{"formula": "Mn₄CoP", "sg": "P4/mcc", "xc": "MACE-MPA-0 (machine-learned potential)", "c44 [GPa]": 73.96, "Voigt-Reuss-Hill Poisson ratio ν_VRH": 0.337, "isotropic aggregate V_P [km/s]": 5.696, "aggregate shear-wave velocity V_S [km/s]": 2.824, "elastic Debye temperature θ_D [K]": 423.3}
{"formula": "HgCuAl₂O₄", "sg": "P6̄m2", "xc": "SevenNet-l3i5 (machine-learned potential)", "c44 [GPa]": 15.13, "Voigt-Reuss-Hill Poisson ratio ν_VRH": 0.340}
{"formula": "YGaAl2N4", "sg": "P-42m", "xc": "SevenNet-l3i5 (machine-learned potential)", "c44 [GPa]": 61.05}
{"formula": "Sn₂NS", "sg": "P4/mmm", "xc": "PET-MAD-S 1.6 (machine-learned potential)", "c44 [GPa]": 27.98, "Voigt-Reuss-Hill Poisson ratio ν_VRH": 0.279, "isotropic aggregate V_P [km/s]": 4.487, "aggregate shear-wave velocity V_S [km/s]": 2.483, "elastic Debye temperature θ_D [K]": 308.1}
{"formula": "K₂Mg₂PSb", "sg": "P3m1", "xc": "PET-MAD-S 1.6 (machine-learned potential)", "c44 [GPa]": 6.15, "Voigt-Reuss-Hill Poisson ratio ν_VRH": 0.274}
{"formula": "ThSbSe", "sg": "P4/nmm", "xc": "SevenNet-0 (machine-learned potential)", "c44 [GPa]": 19.74, "Voigt-Reuss-Hill Poisson ratio ν_VRH": 0.361, "isotropic aggregate V_P [km/s]": 3.382, "aggregate shear-wave velocity V_S [km/s]": 1.578, "elastic Debye temperature θ_D [K]": 176.4}
{"formula": "CuBiN₂", "sg": "I4̄2d", "xc": "PET-MAD-S 1.6 (machine-learned potential)", "c44 [GPa]": 45.34, "Voigt-Reuss-Hill Poisson ratio ν_VRH": 0.399}
{"formula": "PrMn3C2", "sg": "P6/mmm", "xc": "PET-OMat-S (machine-learned potential)", "c44 [GPa]": 124.3}
{"formula": "Fe₃InO₆", "sg": "R3", "xc": "PET-OMat-S (machine-learned potential)", "c44 [GPa]": 65.19, "Voigt-Reuss-Hill Poisson ratio ν_VRH": 0.323, "isotropic aggregate V_P [km/s]": 6.863, "aggregate shear-wave velocity V_S [km/s]": 3.512, "elastic Debye temperature θ_D [K]": 523.3}
{"formula": "cubic MoC", "sg": "Fm-3m", "xc": "GGA-PBE", "c44 [GPa]": 119.2, "Voigt-Reuss-Hill Poisson ratio ν_VRH": 0.294, "isotropic aggregate V_P [km/s]": 7.979, "aggregate shear-wave velocity V_S [km/s]": 4.308, "elastic Debye temperature θ_D [K]": 655.3, "measured": "MoC (hexagonal): Poisson's ratio = 0.204; MoC (phase not stated): Debye temperature = 620 K"}
{"formula": "MgZn5P", "sg": "P4/mmm", "xc": "PET-OMat-S (machine-learned potential)", "c44 [GPa]": 11.42, "Voigt-Reuss-Hill Poisson ratio ν_VRH": 0.378, "isotropic aggregate V_P [km/s]": 3.886, "aggregate shear-wave velocity V_S [km/s]": 1.722, "elastic Debye temperature θ_D [K]": 225.2}
{"formula": "ScInN₂", "sg": "R3̄m", "xc": "PET-MAD-S 1.6+D3(BJ) (machine-learned potential)", "c44 [GPa]": 95.52, "Voigt-Reuss-Hill Poisson ratio ν_VRH": 0.252, "isotropic aggregate V_P [km/s]": 7.371, "aggregate shear-wave velocity V_S [km/s]": 4.247, "elastic Debye temperature θ_D [K]": 617.2}
{"formula": "TiNbCSi", "sg": "R3m", "xc": "SevenNet-l3i5 (machine-learned potential)", "c44 [GPa]": 79.34, "Voigt-Reuss-Hill Poisson ratio ν_VRH": 0.309, "isotropic aggregate V_P [km/s]": 6.695, "aggregate shear-wave velocity V_S [km/s]": 3.521, "elastic Debye temperature θ_D [K]": 491.9}
{"formula": "HfMoS₄", "sg": "P6̄m2", "xc": "PBE+D3(BJ)", "c44 [GPa]": 9.23, "Voigt-Reuss-Hill Poisson ratio ν_VRH": 0.285}
{"formula": "HfTiN₂", "sg": "P6̄m2", "xc": "PET-MAD-S 1.6 (machine-learned potential)", "c44 [GPa]": 154.0, "Voigt-Reuss-Hill Poisson ratio ν_VRH": 0.183, "isotropic aggregate V_P [km/s]": 6.952, "aggregate shear-wave velocity V_S [km/s]": 4.332, "elastic Debye temperature θ_D [K]": 648.6}
{"formula": "HgCdSTe", "sg": "R3m", "xc": "Stillinger-Weber (force field)", "c44 [GPa]": 20.10}
{"formula": "Ba₂Te₃", "sg": "I4₁md", "xc": "GGA-PBE", "c44 [GPa]": 4.95, "Voigt-Reuss-Hill Poisson ratio ν_VRH": 0.333, "isotropic aggregate V_P [km/s]": 2.581, "aggregate shear-wave velocity V_S [km/s]": 1.292, "elastic Debye temperature θ_D [K]": 126.3}
{"formula": "ZrSe2", "sg": "P-3m1", "xc": "PBE+D3(BJ)", "c44 [GPa]": 15.34, "Voigt-Reuss-Hill Poisson ratio ν_VRH": 0.200}
{"formula": "Sn₂Hg₃Se₄Te", "sg": "I4mm", "xc": "PET-MAD-S 1.6 (machine-learned potential)", "c44 [GPa]": 14.29}
{"formula": "L12 Pd₃Au", "xc": "GGA-PBE", "c44 [GPa]": 68.42, "Voigt-Reuss-Hill Poisson ratio ν_VRH": 0.369, "isotropic aggregate V_P [km/s]": 4.078, "aggregate shear-wave velocity V_S [km/s]": 1.860, "elastic Debye temperature θ_D [K]": 248.1}
{"formula": "Ga-III", "sg": "I4/mmm", "xc": "r²SCAN", "c44 [GPa]": 2.80}
{"formula": "HfNbCr₂Al₂C₂", "sg": "P3m1", "xc": "SevenNet-l3i5 (machine-learned potential)", "c44 [GPa]": 74.67, "Voigt-Reuss-Hill Poisson ratio ν_VRH": 0.317, "isotropic aggregate V_P [km/s]": 6.137, "aggregate shear-wave velocity V_S [km/s]": 3.178, "elastic Debye temperature θ_D [K]": 443.1}
{"formula": "Ir₃Pd", "sg": "Pm3̄m", "xc": "LDA", "c44 [GPa]": 200.1, "Voigt-Reuss-Hill Poisson ratio ν_VRH": 0.307, "isotropic aggregate V_P [km/s]": 5.290, "aggregate shear-wave velocity V_S [km/s]": 2.790, "elastic Debye temperature θ_D [K]": 386.2}
{"formula": "Ni₂AlSb", "sg": "P4mm", "xc": "MACE-MPA-0 (machine-learned potential)", "c44 [GPa]": 3.48, "Voigt-Reuss-Hill Poisson ratio ν_VRH": 0.433}